Simulation summary

Task: estimate the optB88-vdW//rev-vdW-DF2 result for the reaction AlCl* → Al* + Cl* on Al-terminated Ni2Al3(10-11) (remark: this method puts whole depositions too far uphill).
Answer: energy change of the surface reaction, each species adsorbed on its own -0.32 eV

Q: What does r2SCAN+rVV10 give for the etch step F2(g) → F (on a further Ge) + F (on the site's neighbour H), with the surface's Ge-H (the named bond) parted, which frees HF (the first reaction of F2 near the Ge-H end group's bond of (*Ge)2(*GeH)GeH) on (2×1) Ge(100) with one hydrogen atom chemisorbed on each atom of the surface dimers (1.28 nm² cell) (remark: not checked against measurements)?
A: The ΔE (separated reactants → product) is -4.42 eV.

Q: What does r2SCAN+rVV10//rev-vdW-DF2 give for the elementary step HCOOH* → HCO* + OH* over Ir(111) at an (EtCp) precoverage of 1.9 per nm² (1.61 nm² cell) (remark: not checked against measurements)?
A: The energy change of the surface reaction, each species adsorbed on its own is -0.18 eV.

Q: What does rev-vdW-DF2 give for the reaction AlH(EtCp)* → Al(EtCp)* + H* on Al/Ru-terminated RuAl(110) (remark: this method puts whole depositions too far uphill; an adsorbate's ring lies on the surface, and has nearly left its metal)?
A: The energy change of the surface reaction, each species adsorbed on its own is -0.02 eV.

Q: What does r2SCAN+rVV10//rev-vdW-DF2 give for the reaction Al(C2H5)3Cl* + ZrCpCl2* → Zr(C2H5)CpCl2* + Al(C2H5)2Cl* on Al-terminated D023-ZrAl3(110) (remark: this method puts whole depositions too far uphill; a bond is so stretched that an adsorbate may be little more than its pieces)?
A: The energy change of the surface reaction, each species adsorbed on its own is -0.19 eV.

Task: estimate the RPBE//rev-vdW-DF2 result for the surface reaction cyclo[CH2CH2CH2CH2CH2CH2CH2CH](ads) → cyclo[CH2CH2CH2CH2CH2CH2CHCH](ads) + H(ads) on Rh(100) (remark: not checked against measurements).
Answer: energy change of the surface reaction, each species adsorbed on its own -0.54 eV

Task: estimate the HSE06-D3(BJ)//r2SCAN+rVV10 result for the etch step (*F)(*P)(*PF)2InF2 → the surface without it + InF3(g) (InF3 leaving; once the site has reacted with 3 F2) on clean InP(110) surface (1.47 nm² cell) (remark: not checked against measurements; it's only for a move to another site; other bonds change too).
Answer: E_rxn to the adsorbed product state 0.47 eV

Task: estimate the optB88-vdW//rev-vdW-DF2 result for the reaction CF2C(O)CHC(CF3)O* → CF2C(O)CC(CF3)O* + H* on Al/Cu-terminated η2-CuAl(001) (axes b < c < a) (remark: not checked against measurements).
Answer: energy change of the surface reaction, each species adsorbed on its own 0.61 eV